According to LDA on r2SCAN+rVV10 geometries, a RuAl(110)/Pca2_1-Hf₀.₅Zr₀.₅O₂(001)/RuAl(110) heterostructure under short-circuit boundary conditions (8 cation planes thick, ordered alloy, CsCl-type RuAl strained to fit the film, abrupt single-domain model, polarization counted from cubic fluorite, with 1/2 O removed for each outermost cation at its top interface, polarized away from the top interface) (remark: not checked against measurements) has a change in conduction band offset at the top electrode relative to the stoichiometric interface of -0.21 eV.

According to r2SCAN+rVV10, a short-circuited CoSi₂(001)/Hf₀.₅Zr₀.₅O₂(001)/CoSi₂(001) capacitor with a ferroelectric Pca2_1 film and Si-terminated electrodes (8 cation planes thick, ordered alloy, fluorite-type CoSi2 strained to fit the film, abrupt single-domain model, polarization counted from cubic fluorite, with 1 O added for each outermost cation at its top interface, polarized away from the top interface) (remark: not checked against measurements; the electrode is strained by up to 5.1%) has an electric field in the film perpendicular to the interfaces (positive in the polarisation direction) of 0.5 MV/cm.

According to harmonic transition-state theory on r2SCAN+rVV10//rev-vdW-DF2, the reaction RhF6* → RhF5* + F* on Rh(111) precovered with 6.0 NH per nm² (1.01 nm² cell) (remark: the same calculation in rev-vdW-DF2 missed its lab check on clean surfaces' barriers; the energy of spin polarization is rev-vdW-DF2's; the layer rearranges into a higher form than its reference, and a lower one may exist; the slab's lower magnetic state isn't used; may be too fast, as any rise to the separated fragments isn't counted) has a log10 of the rate constant of the forward reaction in s⁻¹ at 200 °C of 6.2, a log10 of the rate constant of the forward reaction in s⁻¹ at 300 °C of 7.3 and a log10 of the rate constant of the forward reaction in s⁻¹ at 400 °C of 8.1.

According to rev-vdW-DF2, adsorbed SiH₃Br on Sc–Si-terminated ScSi(010) (lattice constants ordered c < a < b) (remark: this method missed its lab check on binding energies; some starts fell apart, so it may be short-lived) has a harmonic Gibbs free energy of adsorption at 10 Pa and 200 °C of -0.56 eV, a harmonic Gibbs free energy of adsorption at 10 Pa and 300 °C of -0.31 eV and a harmonic Gibbs free energy of adsorption at 10 Pa and 400 °C of -0.07 eV.

According to r²SCAN, interstitial C at the coincidence interface of tetragonal MoSi2(110) with N-terminated WC-type TaN(0001) (one solute atom per 0.71 nm², matched at 4:9 surface cells, rotated by 0.1°, TaN strained by 2.8% and 2.5%) (remark: this method missed its lab check; an idealized interface, with no sites tried inside the TaN; the fracture surfaces are metastable; the host has moments that may be an artifact) has a free-surface minus interface segregation energy per solute atom (Rice-Wang, negative = embrittling), with the solute on the TaN fracture surface of 0.73 eV and a W_sep(segregated) − W_sep(clean) per unit area, solute on the TaN fracture surface of 0.17 J m-2.

According to HSE06, vanadium (V, which isn't a vacancy) on B's site in cubic BAs in F-43m (in its lowest form at each charge) (remark: not checked against measurements) has a relaxation volume ΔV_rel of the 0 charge state of 17.9 Å³, a biaxial strain coefficient of the formation energy, (001) plane, tensile strain positive, charge state q = 0 of -248 meV/% and a strain coefficient of the formation energy for uniaxial stress along [110], tension positive, charge state q = 0 of -122 meV/%.

At the ωB97X-D3(BJ) level, the gas-phase oxidative addition Mo(EtCp)2 + NH3 → MoH(EtCp)2(NH2) shows a ΔS‡(298 K, 1 bar) from separated reactants on the triplet surface of -142.2 J/(mol K) and a ΔZPVE from separated reactants to the transition state on the triplet PES of -5.0 kJ mol⁻¹.

At the r2SCAN+rVV10 level, a top Al atom (originally bonded to 6 F) carrying 3 Cl (the surface has 3 F fewer) on sixfold-coordinated site on the α-AlF₃ (011̄2) surface (1.92 nm² supercell) (remark: a state may be metastable) shows a Bader net atomic charge (NAC) of Al of 2.58 e, a total Bader charge of the ligands of -2.41 e, an outward displacement of the Al atom of 0.69 Å, a minimum bond length of the Al atom to the surface of 1.85 Å and a number of surface atoms still bonded to the Al atom of 3.

At the r2SCAN+rVV10 level, an isolated Zn adatom at a close-packed step edge of Ir(100) (remark: this method missed its lab check on metal adatoms) shows an E_ads(step foot) relative to the gas-phase atom (negative = exothermic) of -3.278 eV.

According to ωB97X-D3(BJ), the gas-phase protonolysis CpRh(C2H4)2 + PH₃ → Rh(C₂H₄)₂(PH₂) + CpH has a ΔS_rxn at 298 K and 1 bar of 24.9 J/(mol K) and a zero-point energy correction to the reaction enthalpy of 2.3 kJ mol⁻¹.

At the r2SCAN+rVV10 level, the reaction SbH3(g) → SbH2* + H* (dissociative adsorption) at the two atoms of one dimer (bare As and bare As) on clean GaAs(001)-c(4×4)β (the dimer is the middle one of its block, 1.28 nm² cell) shows a R(Sb-As) in the transition-state geometry, new bond of 3.16 Å, a R(H-As) in the transition-state geometry, new bond of 1.55 Å, a TS bond length of the Sb–H bond that is cleaved of 2.49 Å and a lower bound on ν‡ (imaginary mode, absolute value) of 439 cm^-1.

At the optB88-vdW//rev-vdW-DF2 level, the reaction ZrCp2Cl2* + H* → ZrCpCl2* + CpH* on Al-terminated D023-ZrAl3(110) (remark: the same calculation in rev-vdW-DF2 missed its lab check; a lower path, on which other bonds change too, may exist; only an estimate, as no saddle converged) shows an Ea relative to separately adsorbed reactants of 1.56 eV.